First-principles data

[rVV10] HfS3Se7Ti4 (P3m1, no. 156) (remark: without LO-TO splitting): highest Γ-point phonon frequency = 323 cm^-1
[DFT-PBEsol] CaC4S4 (I41/amd): V/N = 23.3 Å³/atom